DFT results

[r2SCAN meta-GGA] tetragonal CdZnMg2S4 (space group #82): lowest optical phonon at the zone centre (negative if imaginary) = 81.95 cm⁻¹, mean electronic relative permittivity = 4.515, long-wavelength refractive index (mean over directions) = 2.125, birefringence (extraordinary less ordinary index) = 0.010
[DD-RSH-CAM] Rb2NaP (space group P63/mmc), +0.75% biaxial strain in the (0001) plane: computed band gap = 1.14 eV